Ca2YAgS4 (P2/m)
functional: hybrid DFT (HSE06)
electronic dielectric constant: 5.33
optical refractive index: 2.31
birefringence δ: 0.045
below-gap reflectance: 0.156
high-frequency polarizability α∞: 25.1 Å³ per formula unit

AgCuHgGeS4 (I-4)
functional: DFT (r2SCAN)
remark: without LO-TO splitting
highest phonon wavenumber at q = 0 (without LO–TO splitting): 366 cm⁻¹

CaGeO3 perovskite (Pnma)
functional: DFT (r2SCAN)
single-axis rms displacement u_rms (Ca, 298 K): 0.075 Å
single-axis rms displacement u_rms (Ge, 298 K): 0.051 Å
single-axis rms displacement u_rms (O, 298 K): 0.073 Å

hexagonal CaMgSn (P-62m, hexagonal), at 300 K
functional: DFT (r2SCAN)
third-order force as a percentage of the second-order force for classical thermal displacements: 19
percentage share of four-phonon interactions in the scattering of heat-conducting phonons: 4
percentage contribution of tunneling to thermal conductivity: 3

monoclinic NiMn4O8 (C2/m, monoclinic)
functional: r2SCAN+U and HSE06
ν of the strongest IR band: 425 cm⁻¹
band strength A of the most intense IR absorption: 3311 km/mol
IR intensity summed over all modes: 10492 km/mol
highest longitudinal-optic (LO) polar mode frequency: 723 cm⁻¹

ZnIn2SeS3 (P1)
functional: r2SCAN+rVV10 and r2SCAN
largest thickness-shear coupling k²: 3.3 %
largest effective transverse piezoelectric coefficient of a clamped film: 0.33 C/m²
maximum piezoelectric energy-harvesting figure of merit (FOM): 1.2 GPa

triclinic LuV2O6 (P-1, triclinic), at 300 K
functional: r2SCAN+U
third-order force as a percentage of the second-order force for classical thermal displacements: 15
percentage share of four-phonon interactions in the scattering of heat-conducting phonons: 6
percentage contribution of tunneling to thermal conductivity: 10

cubic Ge3Sb4O12 (I-43d, cubic)
functional: DFT (r2SCAN)
mass-specific isochoric heat capacity at 298 K: 0.404 J/(g K)

monoclinic MgAl2TeS6 (C2/c, monoclinic), at 300 K
functional: DFT (r2SCAN)
κ_lat (a axis): 2.7 W m-1 K-1
phonon thermal conductivity along b: 2.6 W m-1 K-1
lattice thermal conductivity along the c axis: 3.3 W m-1 K-1

cubic NbRhGe (F-43m, cubic), negative charge carriers (e⁻)
functional: r2SCAN + SOC
remark: The undoped crystal's own electrons and holes change the coefficient by 10 μV/K or more up to 10¹⁸ per cm³ at 900 K, and the second set's often at heavier doping and lower temperature too. Those values hang on the gap, and on giving electrons and holes the same relaxation time. HSE06 gives these bands a gap of 1.33 eV
thermopower at 600 K for a doping level of 1e+18 cm⁻³: -522 μV/K
thermopower at 600 K for a doping level of 1e+19 cm⁻³: -326 μV/K
thermopower at 600 K for a doping level of 1e+20 cm⁻³: -150 μV/K
thermopower at 600 K for a doping level of 1e+21 cm⁻³: -49 μV/K

orthorhombic Na2AuSb (Cmcm, orthorhombic)
functional: r2SCAN + SOC
remark: The undoped crystal's own electrons and holes change the coefficient by 10 μV/K or more up to 10¹⁹ per cm³ at 600 K and up to 10¹⁹ at 900 K, and the second set's often at heavier doping and lower temperature too. Those values, of which some even have their sign reversed, hang on the gap, and on giving electrons and holes the same relaxation time. r2SCAN usually makes a gap too narrow. HSE06 gives these bands a gap of 0.53 eV
undoped electrical conductivity over relaxation time along the c axis at 300 K: 0.0041 ×10¹⁸ per Ω m s
undoped electrical conductivity over relaxation time along the c axis at 600 K: 0.52 ×10¹⁸ per Ω m s
undoped electrical conductivity over relaxation time along the c axis at 900 K: 3.2 ×10¹⁸ per Ω m s

NiGaSn (F-43m)
functional: DFT (r2SCAN)
temperature coefficient of resistivity at 300 K: 0.36 % per K
electrical resistivity at 77 K: 1.2 uOhm cm
electrical resistivity ρ at 300 K of a 8 nm wire oriented along the most favourable of the three axes: 17 uOhm cm
current-weighted electron mean free path at 300 K: 15 nm
Drude lifetime τD at T = 300 K: 13 fs
electronic heat conductivity λe at 300 K by the Wiedemann–Franz–Lorenz law: 100 W m-1 K-1

IrSe2F (R3m)
functional: r2SCAN+rVV10
avg. on-site spring constant k of Ir: 332 N/m
avg. on-site spring constant k of Se: 242 N/m
avg. on-site spring constant k of F: 102 N/m

tetragonal Cu2CdSnTe4 (I-42m, tetragonal), negative charge carriers (e⁻)
functional: HSE06 + SOC
maximum PF/τ at 300 K: 4.6 ×10¹⁰ W/(m K² s)
maximum PF/τ at 600 K: 12 ×10¹⁰ W/(m K² s)
maximum PF/τ at 900 K: 21 ×10¹⁰ W/(m K² s)

tetragonal HgZnSe2 (P-4m2, tetragonal)
functional: HSE06 + SOC
undoped conductivity σ along lattice vector a divided by scattering time τ at 600 K: 0.0013 ×10¹⁸ per Ω m s
undoped conductivity σ along lattice vector a divided by scattering time τ at 900 K: 0.033 ×10¹⁸ per Ω m s
undoped electrical conductivity over relaxation time along the c axis at 600 K: 0.0010 ×10¹⁸ per Ω m s
undoped electrical conductivity over relaxation time along the c axis at 900 K: 0.027 ×10¹⁸ per Ω m s

Sr3Ru2O7 (Ccce), at 300 K
functional: DFT (r2SCAN)
phononic part of the thermal conductivity: 1.5 W m-1 K-1
isotopically pure lattice thermal conductivity: 1.5 W m-1 K-1
phonon thermal conductivity κph in grains of size 100 nm: 1.4 W m-1 K-1
lattice thermal diffusivity: 0.56 mm²/s
volumetric heat capacity at constant volume: 2.62 MJ/(m³ K)
specific-heat-weighted anharmonic phonon linewidth in percent of frequency: 5.4